First-principles data

formula & space group & method & DOS at EF with SOC [per eV per atom] \\
\hline
AuAs & P42/mmc & DFT-r2SCAN & 0.16 \\